Calculated properties

When Pt (Fm-3m) is measured, the shear modulus is 61 GPa (fcc, commercial purity), the Young's modulus is 170 GPa (polycrystal, wire), the Poisson's ratio is 0.39 (fcc, 293 K), the longitudinal speed of sound is 4075 m/s (fcc), the transverse speed of sound is 1.76 km/s and the Debye temperature is 240 K (fcc).
Q: What does PBE give for fcc platinum?
A: The Hill shear modulus is 54.78 GPa, the E_VRH is 153.1 GPa, the Poisson's ratio (Voigt–Reuss–Hill average) is 0.398, the aggregate compressional wave velocity VP is 3.943 km/s, the polycrystalline transverse sound velocity is 1.625 km/s and the elastic Debye temperature θD is 219.0 K.

Task: estimate the PET-MAD-S 1.6 (machine-learned potential) result for HgPbBi2 in P3m1.
Answer: Hill shear modulus 6.63 GPa, E_VRH 18.70 GPa, elastic tensor component C11 53.25 GPa, elastic tensor component C12 34.80 GPa, elastic tensor component C13 22.05 GPa and elastic tensor component C33 47.92 GPa

Q: What does PET-OMat-S (machine-learned potential) give for Cd5SSe3Te in Imm2?
A: The Hill shear modulus is 15.38 GPa, the E_VRH is 41.30 GPa, the Poisson's ratio (Voigt–Reuss–Hill average) is 0.343, the aggregate compressional wave velocity VP is 3.500 km/s, the polycrystalline transverse sound velocity is 1.711 km/s and the elastic Debye temperature θD is 183.5 K.

Task: estimate the SevenNet-l3i5 (machine-learned potential) result for Ce2YLuO6 (cerium yttrium lutetium oxide) in P3m1, no. 156.
Answer: Hill shear modulus 33.20 GPa, E_VRH 91.10 GPa, elastic tensor component C11 200.4 GPa, elastic tensor component C12 129.9 GPa, elastic tensor component C13 80.35 GPa and elastic tensor component C33 134.1 GPa

Task: estimate the GFN1-xTB (tight binding) result for indium nitride in P-6m2, no. 187 (at 3 GPa).
Answer: Hill shear modulus 27.16 GPa, E_VRH 75.88 GPa and relative enthalpy (H − H_wurtzite) 347.4 meV per atom

Task: estimate the PET-OMAD-S (machine-learned potential) result for Ti2TaMoSi4 (titanium tantalum molybdenum silicide) in Pmm2, no. 25.
Answer: Hill shear modulus 60.31 GPa, E_VRH 161.2 GPa, Poisson's ratio (Voigt–Reuss–Hill average) 0.337, aggregate compressional wave velocity VP 5.970 km/s, polycrystalline transverse sound velocity 2.964 km/s and elastic Debye temperature θD 404.6 K

Task: estimate the PET-OMat-S (machine-learned potential) result for W3Nb3Co7 in R3m.
Answer: Hill shear modulus 105.9 GPa, E_VRH 274.6 GPa, elastic tensor component C11 382.9 GPa, elastic tensor component C12 148.1 GPa, elastic tensor component C13 135.3 GPa and elastic tensor component C33 418.8 GPa

Task: estimate the MACE-MPA-0 (machine-learned potential) result for NaAsS2 in R-3m, no. 166 (at 4.5 GPa).
Answer: Hill shear modulus 35.35 GPa, E_VRH 90.56 GPa, elastic tensor component C11 130.2 GPa, elastic tensor component C12 41.77 GPa, elastic tensor component C13 49.31 GPa and elastic tensor component C33 87.53 GPa

Task: estimate the PBE result for InAl2N3 (indium aluminum nitride) in Cmc21, no. 36.
Answer: Hill shear modulus 95.47 GPa, E_VRH 240.9 GPa, Poisson's ratio (Voigt–Reuss–Hill average) 0.262, calculated Vickers hardness (empirical relation) 14.41 GPa and aggregate compressional wave velocity VP 7.854 km/s

In experiments on Si3N4 (β, P63/m), the shear modulus is 122 GPa and the Young's modulus is 300 GPa (ceramic).
Q: What does PET-OMat-S (machine-learned potential) give for willemite-II silicon nitride?
A: The Hill shear modulus is 162.3 GPa, the E_VRH is 400.5 GPa and the energy per atom referenced to the P63/m structure is 95.34 meV per atom.

Task: estimate the PET-OMat-S (machine-learned potential) result for Co2MoVAs4 (cobalt molybdenum vanadium arsenide) in P-6m2, no. 187.
Answer: Hill shear modulus 56.48 GPa, E_VRH 149.7 GPa, elastic tensor component C11 176.0 GPa, elastic tensor component C12 117.8 GPa, elastic tensor component C13 114.9 GPa and elastic tensor component C33 251.9 GPa

Q: What does MACE-MPA-0 (machine-learned potential) give for cadmium pyroarsenate in Fd-3m, no. 227?
A: The Hill shear modulus is 88.23 GPa, the E_VRH is 227.3 GPa, the elastic tensor component C11 is 291.4 GPa, the elastic tensor component C12 is 122.5 GPa, the elastic tensor component C44 is 90.87 GPa and the Poisson's ratio (Voigt–Reuss–Hill average) is 0.288.

Task: estimate the MACE-MPA-0 (machine-learned potential) result for Hg3S2Se in Cc, no. 9.
Answer: Hill shear modulus 13.84 GPa, E_VRH 37.65 GPa, highest Gamma-point phonon wavenumber of the calculated cell 247.4 cm-1 and energy relative to the Imm2 ordering -0.201 meV per atom

Task: estimate the PET-OMat-S (machine-learned potential) result for Al2Na2SiSb in P4mm, no. 99.
Answer: Hill shear modulus 13.84 GPa, E_VRH 35.74 GPa, elastic tensor component C11 50.38 GPa, elastic tensor component C12 20.72 GPa, elastic tensor component C13 17.05 GPa and elastic tensor component C33 47.05 GPa

Q: What does SevenNet-0 (machine-learned potential) give for PtPdFe2 intermetallic in C2/m, no. 12?
A: The Hill shear modulus is 54.82 GPa, the E_VRH is 149.0 GPa, the Poisson's ratio (Voigt–Reuss–Hill average) is 0.359, the aggregate compressional wave velocity VP is 4.494 km/s, the polycrystalline transverse sound velocity is 2.107 km/s and the elastic Debye temperature θD is 293.8 K.

Task: estimate the PET-MAD-S 1.6 (machine-learned potential) result for MoSTe in F-43m, no. 216.
Answer: Hill shear modulus 11.86 GPa, E_VRH 33.05 GPa, elastic tensor component C11 59.55 GPa, elastic tensor component C12 47.64 GPa, elastic tensor component C44 18.76 GPa and Poisson's ratio (Voigt–Reuss–Hill average) 0.393

Task: estimate the PET-MAD-S 1.6 (machine-learned potential) result for AlIn2P2Sb in I-4m2, no. 119.
Answer: Hill shear modulus 28.70 GPa, E_VRH 74.49 GPa, elastic tensor component C11 104.7 GPa, elastic tensor component C12 32.16 GPa, elastic tensor component C13 47.57 GPa and elastic tensor component C33 87.87 GPa

Q: What does PBE+D3(BJ) give for wurtzite CuI in P63mc?
A: The Hill shear modulus is 13.77 GPa, the E_VRH is 37.59 GPa, the elastic tensor component C11 is 65.02 GPa, the elastic tensor component C12 is 39.18 GPa and the elastic tensor component C13 is 32.36 GPa.

Q: What does rev-vdW-DF2 give for B2NP in P-6m2?
A: The Hill shear modulus is 43.79 GPa, the E_VRH is 113.2 GPa, the elastic tensor component C11 is 438.3 GPa, the elastic tensor component C12 is 228.7 GPa, the elastic tensor component C13 is 0.17 GPa and the elastic tensor component C33 is 32.94 GPa.

Task: estimate the PET-OMat-S (machine-learned potential) result for Ag3Mg5 intermetallic in Amm2, no. 38.
Answer: Hill shear modulus 19.67 GPa, E_VRH 52.24 GPa, Poisson's ratio (Voigt–Reuss–Hill average) 0.328, aggregate compressional wave velocity VP 4.042 km/s, polycrystalline transverse sound velocity 2.045 km/s and elastic Debye temperature θD 252.9 K

Task: estimate the PBE result for potassium antimonide in P63/mmc, no. 194.
Answer: Hill shear modulus 6.24 GPa, E_VRH 15.94 GPa, elastic tensor component C11 22.45 GPa, elastic tensor component C12 10.39 GPa and elastic tensor component C13 3.70 GPa

Task: estimate the PBE result for half-Heusler ScPtSb in F-43m.
Answer: Hill shear modulus 53.87 GPa, E_VRH 139.4 GPa, elastic tensor component C11 171.0 GPa, elastic tensor component C12 83.60 GPa and elastic tensor component C44 61.95 GPa

Q: What does PET-OMAD-S (machine-learned potential) give for Cd4SSe2Te in Cm?
A: The Hill shear modulus is 14.78 GPa, the E_VRH is 40.34 GPa, the Poisson's ratio (Voigt–Reuss–Hill average) is 0.365, the aggregate compressional wave velocity VP is 3.533 km/s, the polycrystalline transverse sound velocity is 1.630 km/s and the elastic Debye temperature θD is 178.7 K.

Task: estimate the MACE-MPA-0+D3(BJ) (machine-learned potential) result for BSb in F-43m.
Answer: Hill shear modulus 56.65 GPa, E_VRH 149.8 GPa, elastic tensor component C11 194.2 GPa, elastic tensor component C12 113.0 GPa, elastic tensor component C44 70.86 GPa and Poisson's ratio (Voigt–Reuss–Hill average) 0.322

Q: What does MACE-MPA-0 (machine-learned potential) give for Pb3CdTeSe3 in Cm, no. 8 (remark: doubtful)?
A: The Hill shear modulus is 13.84 GPa, the E_VRH is 35.24 GPa, the Poisson's ratio (Voigt–Reuss–Hill average) is 0.273, the aggregate compressional wave velocity VP is 2.468 km/s, the polycrystalline transverse sound velocity is 1.378 km/s and the elastic Debye temperature θD is 145.0 K.

Task: estimate the SevenNet-0 (machine-learned potential) result for SrCaBi intermetallic in I4/mmm, no. 139.
Answer: Hill shear modulus 9.57 GPa, E_VRH 25.33 GPa, elastic tensor component C11 33.23 GPa, elastic tensor component C12 16.73 GPa, elastic tensor component C13 16.73 GPa and elastic tensor component C33 53.29 GPa

Q: What does PBE give for ordered NbAs0.5P0.5 in Imm2, no. 44?
A: The Hill shear modulus is 100.3 GPa and the E_VRH is 252.5 GPa.

Task: estimate the MACE-MPA-0 (machine-learned potential) result for Cr2WAlN4 (chromium tungsten aluminum nitride) in P3m1, no. 156.
Answer: Hill shear modulus 121.8 GPa, E_VRH 315.2 GPa, elastic tensor component C11 451.8 GPa, elastic tensor component C12 167.6 GPa, elastic tensor component C13 141.1 GPa and elastic tensor component C33 490.3 GPa

In the lab, S (Fddd) shows a Young's modulus of 19.5 GPa. In the lab, S (amorphous, glassy) shows a shear modulus of 2.1 GPa (273 K).
Q: What does PBE+D3 give for sulfur in P3121, no. 152?
A: The Hill shear modulus is 8.19 GPa, the E_VRH is 20.67 GPa, the elastic tensor component C11 is 12.63 GPa, the elastic tensor component C12 is 4.79 GPa and the elastic tensor component C13 is 8.94 GPa.

Task: estimate the PET-OMat-S (machine-learned potential) result for Ti2CoP2Cl2 in Cm, no. 8.
Answer: Hill shear modulus 23.70 GPa, E_VRH 57.94 GPa, Poisson's ratio (Voigt–Reuss–Hill average) 0.222, aggregate compressional wave velocity VP 4.270 km/s, polycrystalline transverse sound velocity 2.552 km/s and elastic Debye temperature θD 316.6 K

Q: What does MACE-MPA-0 (machine-learned potential) give for BaPdCdGa2 intermetallic in P4/nmm, no. 129?
A: The Hill shear modulus is 18.19 GPa, the E_VRH is 48.21 GPa, the elastic tensor component C11 is 76.61 GPa, the elastic tensor component C12 is 18.42 GPa, the elastic tensor component C13 is 40.05 GPa and the elastic tensor component C33 is 65.17 GPa.

Task: estimate the PET-OMat-S (machine-learned potential) result for Os2FeSn intermetallic in Fm-3m, no. 225.
Answer: Hill shear modulus 77.04 GPa, E_VRH 207.2 GPa, elastic tensor component C11 302.0 GPa, elastic tensor component C12 182.3 GPa, elastic tensor component C44 91.20 GPa and Poisson's ratio (Voigt–Reuss–Hill average) 0.345